We ran r2SCAN on NiRh3B2 in Ibam, No. 72 and found that its resistivity × MFP, worst axis is 17.9 ×10⁻¹⁶ Ω m².
When YPdGe2 in R-3m, No. 166 is calculated with r2SCAN, the resistivity × MFP, worst axis is 19.8 ×10⁻¹⁶ Ω m².
We ran r2SCAN on Sc2TiPt2In3 in Amm2 and found that its resistivity × MFP, worst axis is 41.5 ×10⁻¹⁶ Ω m².
When NiPt2Cu2 in C2/m is calculated with r2SCAN, the resistivity × MFP, worst axis is 13.0 ×10⁻¹⁶ Ω m² and the current spin polarization is 47 %.